Computed values

| Compound | Space group | System | Functional | Lowest optical phonon at the zone centre (negative if imaginary) [cm⁻¹] | Mean electronic relative permittivity | Long-wavelength refractive index (mean over directions) |
|---|---|---|---|---|---|---|
| spinel Y2CdS4 | Fd-3m | +3% biaxial strain in the (001) plane, other dimensions held | r2SCAN | 64.78 | 5.442 | 2.333 |